Calculated properties

Crystal; Symmetry; System; Method; Remark; Result
surface-hydroxylated m-HfO₂(-111) (2.3 OH_t and 2.3 OH_br per nm²); -; "N atom (in C2H6HfN; bonded to 2 C and Hf) of the adsorbed product of the step O-H* + (O)2Hf(NMe2)2* → (O)3Hf(NMe2)* + HNMe2 (earlier: Hf(NMe2)4 binds at O-H and loses NMe2 as HNMe2, then the grafted group loses NMe2 as HNMe2 to another O-H), θ = 0.76 nm⁻²"; PBEsol ΔSCF on r2SCAN+rVV10 geometries; "not checked against measurements; the product may have lower forms"; core-level N 1s binding-energy shift (relative to N bonded to 2 C and Hf in gaseous Hf(NMe2)4) -0.51 eV
gas-phase dissociative ionization e⁻ + Ta(iPr)Cl4 → TaCl4⁺ + iPr + 2 e⁻; -; -; ωB97M-V//ωB97X-D3(BJ); not checked against measurements; thermochemical threshold energy at 0 K 9.27 eV
dried amorphous SiO2, with strained, exposed Si and 1.4 free OH per nm²; -; "surface Si atom (bonded to 3 O, and to Cl of the adsorbate; 1.5 Å below the adsorbate-free surface's top heavy atom) beside reacted ZrCl4 (split into Cl3Zr (on O) and Cl (on Si)), coverage 0.69 per nm²"; r2SCAN on r2SCAN+rVV10 geometries; "one small patch, and a learned potential made the glass; the surface is metastable, as it has a lower form; other products may be lower"; "Bader charge of Si (ground state) 3.17 e; Bader charge of Si (with the core hole, counting its charge) 3.24 e"
2H-MoSe2 (P63/mmc) with Cl on 6.25% of the Se sites (2.0×10²¹ cm⁻³); -; bulk layered crystal, periodic array of neutral dopants, at the undoped r2SCAN+rVV10 lattice, no spin-orbit coupling; LAK on r2SCAN+rVV10 geometries; "not checked against measurements; its carriers are neither clearly free nor bound; the conduction band edge is ill-defined"; "shift on doping of the lowest level into which the conduction band edge splits (majority spin) -0.622 eV; spectral weight of the lowest level into which the conduction band edge splits (majority spin) 14 %; shift on doping of the second-lowest level into which the conduction band edge splits (majority spin) -0.167 eV; spectral weight of the second-lowest level into which the conduction band edge splits (majority spin) 55 %; shift on doping of the third-lowest level into which the conduction band edge splits (majority spin) 0.134 eV; spectral weight of the third-lowest level into which the conduction band edge splits (majority spin) 16 %"
gas-phase reaction LaH3 → LaH2 + H; -; -; a collision-limit estimate on PBE0-D3(BJ); not checked against measurements; "log10 of an upper bound on the high-pressure rate constant in s⁻¹ (200 °C) -14.4; log10 of an upper bound on the high-pressure rate constant in s⁻¹ (300 °C) -9.1; log10 of an upper bound on the high-pressure rate constant in s⁻¹ (400 °C) -5.3"
O adatom on freestanding monolayer 1T-HfS₂; -; -; dielectric-dependent range-separated hybrid r2SCAN; "the same atoms are lower as another defect; one charge is never the lowest in HSE06 (negative U); such values missed their lab check"; "transition level above valence band (+2/+1) 0.58 eV; transition level below conduction band (+2/+1) 2.47 eV; transition level relative to the vacuum level (+2/+1) -6.91 eV; transition level above valence band (+1/0) 0.45 eV; transition level below conduction band (+1/0) 2.61 eV; transition level relative to the vacuum level (+1/0) -7.05 eV"
Ir(PF3)2 adsorbed on Al/Ir-terminated IrAl(110); -; -; r2SCAN+rVV10//rev-vdW-DF2; the same calculation in rev-vdW-DF2 missed its lab check; formation energy (against Ir(s), HF(g), PH3(g) and H2(g)) -5.92 eV
clean CoSi₂(111) surface with Si–Co–Si trilayer termination; -; "surface Co atom (bonded to 7 Si, and to Zr of the adsorbate; 0.6 Å below the adsorbate-free surface's top heavy atom; one of 3 alike) beside intact adsorbed Zr(NEtMe)4, θ = 0.91 nm⁻²"; RPBE ΔSCF on r2SCAN+rVV10 geometries; its lab check passed, but had no case like this; core-level Co 2p3/2 binding-energy shift (relative to the substrate's own line) -0.16 eV
monoclinic ordered Ga₀.₁₂₅Al₀.₈₇₅N; Cm; Cl(N), ordered alloy, Wyckoff 4b, NN: 3 Al + 1 Ga, d_avg = 1.90 Å; r2SCAN with HSE06 band edges; such peaks were too low in GaN; emission peak if radiative (hole capture at charge +1) 2.95 eV
bare W(110) slab; -; reaction pyrrole → C4H4N* + H* (by C-H scission), in-plane cell area 1.13 nm²; rev-vdW-DF2//r2SCAN+rVV10; not checked against measurements; reaction energy (from the separated reactants to the adsorbed products) -2.62 eV
shorted FeCAP made of (001)-oriented Pca21 Hf₀.₅Zr₀.₅O₂ and Pt(111) electrodes; -; 8 cation planes thick, ordered alloy, fcc Pt strained to fit the film, abrupt single-domain model, polarization counted from cubic fluorite, polarized from bottom to top, with one O moved from the film's outermost layer into the electrode at the top interface, one per 53 Å², neutral cell, planes counted from the interface that the polarization points away from; r2SCAN+rVV10; "not checked against measurements; the electrode is strained by up to 5.7%"; "mean cation Bader charge in cation plane 1 2.62 e; mean cation Bader charge in cation plane 2 2.67 e; mean cation Bader charge in cation plane 3 2.67 e; mean cation Bader charge in cation plane 4 2.67 e; mean cation Bader charge in cation plane 5 2.67 e; mean cation Bader charge in cation plane 6 2.68 e"
α-Ga2O3; R-3c; Mg on Ga's site; r2SCAN meta-GGA; -; "distance from the Mg atom to its nearest neighbour, O (charge +1) 1.90 Å; displacement of the Mg atom from the lattice site (charge +1) 0.22 Å; distance from the Mg atom to its nearest neighbour, O (charge 0) 1.93 Å; displacement of the Mg atom from the lattice site (charge 0) 0.11 Å; distance from the Mg atom to its nearest neighbour, O (charge -1) 1.99 Å; displacement of the Mg atom from the lattice site (charge -1) 0.01 Å"
4H-SiC; -; (Nᵢ–P(Si)) defect complex, 4H polytype, charge +1, spin 1/2, on the quasi-cubic site of Si, about C1 symmetry, nucleus: P with 4 C at 1.73 to 1.82 Å, part of the defect, 1.73 Å from the atom with the most spin; r2SCAN on HSE06 geometries; -; net spin on the atom (in its Voronoi cell) 0.009 electrons
amorphous phase of InGaZnO₄ (3 K/ps quench); -; "O atom (bonded to 3 In and 1 Zn; 2.67 Å from the defect) at interstitial H (charge -1; as H on metal; nearest metals In at 1.8 Å, Zn at 1.9 Å, Zn at 2.1 Å, Zn at 2.3 Å and In at 3.2 Å)"; r2SCAN meta-GGA; "such values missed their lab check; a learned potential made the glass; usually not the lowest form at this charge; includes a lasting rearrangement of the glass"; "quadrupole coupling C_Q of ¹⁷O 2.11 MHz; field-gradient asymmetry η 0.62"
clean (100)-oriented MgO surface; -; "surface O atom (bonded to 4 Mg, and to W of the adsorbate; 0.5 Å above the adsorbate-free surface's top heavy atom) beside intact adsorbed WF6, θ = 0.71 nm⁻²"; PBEsol ΔSCF on r2SCAN+rVV10 geometries; "its lab check passed, but had no case like this; a bond of the surface opens; less sure, as electrons probably drifted into a level that the hole pulls down"; "core-level O 1s binding energy (from the vacuum level of the adsorbate-free surface, calibrated to one measured line) 535.65 eV; core-level O 1s binding-energy shift (relative to the substrate's own line) 1.62 eV"
amorphous Al2O3 with 7.2 OH per nm²; -; reaction O-H* + RuO4 → O-RuO3(OH)*, 1.11 nm² cell, gas at 10 Pa; transition-state theory on r2SCAN+rVV10; "this method missed its lab check on sticking probabilities; includes a surface proton's move; one patch of a glass that a learned potential made; other bonds change too; the slab has a lower form; with estimated vibrations"; "log10 of the prefactor of the reaction from the adsorbed state in s⁻¹ (250 °C) 12.0; log10 of the rate constant of the reaction from the adsorbed state in s⁻¹ (250 °C) 0.2"
aqueous cleavage of the Al-O bond of Al(OH)2(H2O)-OAl(OH)2(H2O) (a cluster model of Al2O3) by oxalic acid; -; microsolvated by 3 extra waters, 1 mol/L etchant, metal binds the entering ligand first; PBE0-D3(BJ)/SMD//B3LYP-D4; "this method missed its lab check; includes the metal's uptake of water; the metal may hold too few waters; forms with a further bridge, which can be much lower, were left out"; "Gibbs energy of the reactant complex relative to the separated reactants (25 °C) -17.3 kJ/mol; Gibbs energy of the first transition state relative to the separated reactants (Al-O forms and 2 H transfers, 25 °C) -0.9 kJ/mol; Gibbs energy of the first intermediate relative to the separated reactants (with the bond whole and a new group other than water on the metal, 25 °C) -44.8 kJ/mol; Gibbs energy of the second intermediate relative to the separated reactants (with the bond whole and a new group other than water on the metal, 25 °C) -104.3 kJ/mol; Gibbs energy of the third transition state relative to the separated reactants (Al-O breaks, 25 °C) -30.9 kJ/mol; Gibbs energy of the product complex relative to the separated reactants (25 °C) -70.6 kJ/mol"
penetration of atomic hydrogen into the silicon-terminated (011) surface of PtSi; -; axes b < a < c, 1.3 H atoms/nm², from its most stable site on the surface to that up to 2.37 Å deep; RPBE on rescaled rev-vdW-DF2 geometries; "not checked against measurements; run without spin, though it may be magnetic"; overall barrier (without zero-point energy) 2.02 eV
cubic Ta; Im-3m; randomly distributed H interstitials, 12.0 for every 100 atomic sites of the perfect crystal; DFT (PBEsol); -; "typical distance from H to the nearest H 3.12 Å; typical distance from H to the nearest Ta 1.90 Å; typical distance from Ta to the nearest Ta 2.80 Å"
bare Ge(100)-p(2×2) buckled-dimer surface; -; etch step CH3Cl(g) → CH3 (on 1 Ge) + Cl (on 1 Ge) (CH3Cl breaking its C-Cl bond), 1.28 nm² slab cell; rev-vdW-DF2//r2SCAN+rVV10; not checked against measurements; "adsorption energy before reaction (negative if bound) -0.43 eV; reaction energy (from the separated reactants to the product) -2.00 eV"
CaNiN; P42/mmc; -; r2SCAN meta-GGA; not checked against measurements; "product ρλ of resistivity and mean free path (constant mean free path, along a) 9.44 ×10⁻¹⁶ Ω m²; product ρλ of resistivity and mean free path (constant mean free path, along c) 342 ×10⁻¹⁶ Ω m²; product ρλ of resistivity and mean free path (constant mean free path, averaged over directions) 14.0 ×10⁻¹⁶ Ω m²"
the reaction CH3CC* → CH2CC* + H* on Ru/Si-terminated CsCl-type RuSi(110); -; -; harmonic transition-state theory on rev-vdW-DF2; this method missed its lab check on barriers; "log10 of the forward rate constant in s⁻¹ (200 °C) 0.4; log10 of the forward rate constant in s⁻¹ (300 °C) 2.5; log10 of the forward rate constant in s⁻¹ (400 °C) 3.9; log10 of the backward rate constant in s⁻¹ (300 °C, per site at unit coverages) 5.8"
gas-phase dissociative ionization e⁻ + MoMeCl → MoMe⁺ + Cl + 2 e⁻; -; -; PBE0-D3(BJ)//ωB97X-D3(BJ); not checked against measurements; thermochemical threshold energy at 0 K 11.35 eV
N_O defect in a-In-Ga-Zn-O with a cation ratio of In:Ga:Zn = 2:3:1; -; site: O, original coordination: 2 Ga (1.84, 1.85 Å) + 1 In (2.16 Å), Fermi level: CBM, reference states: ½N₂ and ½O₂; HISS; "a learned potential made the glass; not checked against measurements, and a related check on crystals missed; one site in one model"; "formation energy (charge +1) 7.17 eV; formation energy (charge -1) 3.51 eV"